PBEsol ΔSCF on r2SCAN geometries predicts that Cu on Zn's site next to interstitial H in wurtzite ZnO (P63mc) (charge 0, atom: Zn with 4 O at 1.96 to 1.99 Å and 1 Cu at 2.67 Å, 2.7 Å from the defect) (remark: such values missed their lab check, which had only other elements) has a Zn 2p XPS chemical shift relative to the defect-free host of 0.00 eV. BEEF-vdW on rescaled rev-vdW-DF2 geometries predicts that Cu-substituted Al3Ta(110) (Al-terminated, one Al → Cu, site depth 5.3 Å) (remark: the same calculation in rev-vdW-DF2 missed its lab check on pure metals) has a substitution energy E_sub (Cu on the Al site, elemental solid reference states) of 0.54 eV. rev-vdW-DF2//r2SCAN+rVV10 predicts that a full inhibitor layer of trichloro(propyl)silane (bound by Si(nPr)Cl3 + H* → SiC3H7Cl2* + HCl) on a-HfO2 (6.7 OH/nm²) (1.19 nm² cell, 2.5 molecules per nm²) (remark: r2SCAN+rVV10 missed its lab check on layers' densities and losses; one patch of a glass that a learned potential made) has a layer-averaged reaction energy per molecule of -0.66 eV and a reaction energy of putting back the most weakly held molecule of -0.45 eV. PBEsol on r2SCAN geometries predicts that shear displacement of 1/2[1-10] across the (110) slip plane in Cd1 S1 (F-43m, #216) (remark: not checked against measurements) has an unstable stacking fault energy γ_usf with in-plane relaxation also allowed of 620 mJ/m². PBE0-D3(BJ)/SMD//B3LYP-D4 predicts that the reaction of the SiO2 model cluster Si(OSiH3)F2-OSiH3 with HF2⁻ and NH4⁺ in water that breaks the Si–O bond (3 further explicit waters, etchant at 1 mol/L, its parts already together, an alternative to the lowest path found, associative path) (remark: this method missed its lab check) has a Gibbs free energy barrier at 25 °C (largest rise from the reactants or any preceding minimum) of 43.0 kJ mol⁻¹. LAK on r2SCAN geometries gives an O atom (bonded to 1 In, 1 Ga and 2 Zn; 3.44 Å from the defect) at an O vacancy (charge +2; the missing O was bonded to 2 Ga and 1 Zn; nearest metals Zn at 2.6 Å, Ga at 3.0 Å, Zn at 3.1 Å, Ga at 3.1 Å and In at 3.1 Å) in amorphous oxide with a metal composition of In:Ga:Zn = 1:1:4 (remark: such values missed their lab check; a learned potential made the glass; includes a lasting rearrangement of the glass) a ¹⁷O NMR quadrupolar coupling parameter C_Q of 3.48 MHz. HISS predicts that V_O–2H complex near the interface of a-Al2O3 on a-InGaZnO4 (0.7 Å into the amorphous InGaZnO4 from interface 2) (remark: one site in one model; one charge is only metastable; the same calculation in HSE06 missed its lab check) has an Et − Ev (+2/+1), a-InGaZnO4 of 6.14 eV. ωB97X-D3(BJ) predicts that gaseous Mo(NH2)4⁺ (doublet, cation of: tetraamidomolybdenum) has a vibrational zero-point energy of 2.792 eV. HSE06 gives F at an interstitial site in alpha-Al2O3 (R-3c, #167) (remark: a lower state may be missing; the host's gap may be too narrow; this method missed its lab check) a transition level ε(+/−) measured from the VBM of 2.65 eV and a transition level ε(+/−) measured down from the CBM of 5.46 eV. r2SCAN+rVV10//rev-vdW-DF2 predicts that cyclic CH(SiH2)CHCHCHCH adsorbed on the Si-terminated (10-11) surface of hexagonal MoSi2 (remark: the same calculation in rev-vdW-DF2 missed its lab check) has a formation energy relative to SiH4(g), CH4(g) and H2(g) of 4.81 eV. PBEsol ΔSCF on HSE06 geometries gives an Al atom (bonded to 4 O at 1.77 to 1.78 Å; 4.5 Å into the amorphous Al2O3 from the interface) in a stack of Al2O3/As-terminated In0.5Ga0.5As(001) (remark: atoms' shifts narrowly missed their lab check; one small model of the interface; the alloy is an ordered stand-in; the frozen core made Al's shifts 12% off in test molecules) an Al 2p BE shift (reference: mean peak position inside the amorphous Al2O3 film) of 0.17 eV, an initial-state contribution to the Al 2p core-level shift relative to the mean line inside the amorphous Al2O3 of 0.19 eV and a screening contribution to the Al 2p binding energy shift relative to the average in the amorphous Al2O3 interior of -0.02 eV. transition-state theory on r2SCAN+rVV10 gives tricarbonyl(cycloheptatriene)molybdenum adsorbed on a full inhibitor layer of pyridine (bound by pyridine → C5H4N* + ½ H2; 4.6 per nm²) on bare Mo(110) surface (1.54 nm² cell, gas at 10 Pa) (remark: not checked against measurements; with estimated vibrations) a log10(equilibrium coverage) of the molecularly adsorbed species at 250 °C, as a fraction of sites and with reactions neglected of -8.8. r²SCAN predicts that the Σ83 (119)[1-10] symmetric tilt grain boundary in fluorite NiSi2 has a largest cavity radius, center to nearest nucleus of 2.56 angstrom. LAK on r2SCAN geometries predicts that C-substituted SiGe (F-43m, 1.56% C occupancy on the Ge site, 3.7×10²⁰ cm⁻³) (ordered alloy, periodic array of neutral dopants, at the undoped r2SCAN lattice, no spin-orbit coupling) (remark: not checked against measurements) has a M_rms·V_cell for dopant scattering of electrons (q = 0.57 Å⁻¹, states 0.04 eV from Ec) of 56 eV Å³. harmonic transition-state theory on r2SCAN+rVV10//rev-vdW-DF2 predicts that the decomposition of surface-bound Si2Cl6 to 2 surface-bound SiCl3 fragments on cobalt/silicon-terminated CoSi(100) (remark: the same calculation in rev-vdW-DF2 missed its lab check on barriers; the slab's lower magnetic state isn't used) has a log10 kf(200 °C) in s⁻¹ of 9.7, a log10 kf(300 °C) in s⁻¹ of 10.3, a log10 kf(400 °C) in s⁻¹ of 10.7, a log10 of the backward rate constant in site⁻¹ s⁻¹ at 300 °C and unit coverages of -1.0 and a log10 of the reactive uptake coefficient per gas-surface collision at T = 300 °C of 0.0. HSE06 on r2SCAN geometries gives an In atom (bonded to 5 O; to 6 O without the defect; 2.50 Å from the defect) at an O vacancy holding two H (charge +2; as one H on metal and a hydroxyl; the missing O was bonded to 3 In and 1 Zn; nearest metals Zn at 1.7 Å, In at 2.2 Å, In at 2.3 Å, In at 2.5 Å and Zn at 3.0 Å) in amorphous InGaZnO4 (remark: such values missed their lab check, which had only other elements; a learned potential made the glass) a QCC C_Q for In-115 of 193 MHz. ωB97X-D3(BJ) predicts that gaseous SeO2 (name: selenium dioxide) has a harmonic vibrational frequency of mode 1 of 3 (ascending order) of 391 cm^-1, a harmonic vibrational frequency of mode 2 of 3 (ascending order) of 1044 cm^-1 and a harmonic vibrational frequency of mode 3 of 3 (ascending order) of 1081 cm^-1. B2GP-PLYP-D3(BJ)//ωB97X-D3(BJ) predicts that ion-pair production in the gas phase (e + TaCl2(NH2) → TaCl(NH2)⁺ + Cl⁻ + e) (remark: not checked against measurements; a ground state's spin is unsure) has an Eth (thermochemical, 0 K) of 8.52 eV. scalar-relativistic r2SCAN predicts that an isolated system of one neutral magnesium atom and one neutral xenon atom (lowest electronic state found, spin-unrestricted) has a net number of unpaired electrons at 2 Å of 0.00, a net number of unpaired electrons at 2.2 Å of 0.00, a net number of unpaired electrons at 2.4 Å of 0.00, a net number of unpaired electrons at 2.6 Å of 0.00, a net number of unpaired electrons at 2.8 Å of 0.00 and a net number of unpaired electrons at 3 Å of 0.00. r2SCAN+rVV10 predicts that the reaction SiH2Cl2(g) → SiH2Cl* + Cl* (dissociative adsorption) at the two atoms of one dimer (bare Si and bare Si) on H-terminated Si0.75Ge0.25(001)-(2×1) apart from the reaction site, pseudomorphically strained to Si (−1.0%) (2.36 nm² cell) (remark: this method missed its lab check on barriers; one random arrangement of the alloy) has a forward reaction barrier from the adsorbed state of 0.06 eV, an energy of the transition state above the separated reactants of -0.32 eV, a reverse reaction barrier of 2.06 eV and a ΔE‡_overall, largest rise from any state to a subsequent one of 0.06 eV. HISS predicts that an interstitial O2 molecule in amorphous In-Ga-Zn oxide (In:Ga:Zn = 2:1:3) (at a site beside a void where it rests at charge 0 as a triplet O2 molecule, with O bonded to Zn at 2.29 Å, and O bonded to In at 2.55 Å, Fermi level at the conduction band minimum, against O2 gas) (remark: a learned potential made the glass; not checked against measurements, and a related check on crystals missed; without dispersion; one site in one model; includes a lasting rearrangement of the glass) has a formation energy at charge -2 of -0.68 eV. HSE06 predicts that Ni on Ga's site in wurtzite GaN (P63mc) (charge -1, spin 1, about C1 symmetry, nucleus: N with 3 Ga at 1.91 Å and 1 Ni at 2.02 Å, 2.02 Å from the atom with the most spin) has an isotropic ¹⁴N hfcc of 9.39 MHz, a ¹⁴N anisotropic hyperfine constant b (A∥ = a + 2b) of 1.78 MHz, a ¹⁴N NQCC of -0.74 MHz, a quadrupole asymmetry parameter of 0.04, a net unpaired spin inside the atomic Voronoi polyhedron of 0.062 electrons and a site-projected net spin of s character (PAW sphere) of 0.007 electrons. optB88-vdW//r2SCAN+rVV10 predicts that the reaction Ru(EtCp)2 → C14H17Ru* + H* (by C-H scission; Ru(EtCp)2 = bis(ethylcyclopentadienyl)ruthenium) at a full inhibitor layer of isopropanol (bound by iPrOH → C3H7O* + ½ H2; 3.8 per nm²), less one molecule per cell, on bare Ru(0001) surface (1.57 nm² cell) (remark: not checked against measurements; a lower path may exist; the inhibitors move aside, over an unknown barrier; the top may be a constrained point on the way into the layer) has a saddle-point energy relative to the isolated reactants of 0.83 eV, a transition-state energy relative to the adsorbed state of 1.57 eV and an ETS(inhibited) − ETS(uninhibited), each at its best site of 2.51 eV. transition-state theory on optB88-vdW//r2SCAN+rVV10 gives the reaction O-H* + MoOF4 → O-MoOF3* + HF on Cu2O(100) model of the Cu native oxide, with 5.6 bridging OH sites per nm² (1.43 nm² cell, gas at 10 Pa) (remark: r2SCAN+rVV10 missed its lab check on sticking probabilities; a lower path may exist; an electron probably moves on adsorption) a log10 of net reaction events per site per second at 150 °C, disregarding competing reactions of 4.0, a log10 of net reaction events per site per second at 250 °C, disregarding competing reactions of 4.2, a log10 of net reaction events per site per second at 350 °C, disregarding competing reactions of 4.2 and a log10 of net reaction events per site per second at 450 °C, disregarding competing reactions of 4.1.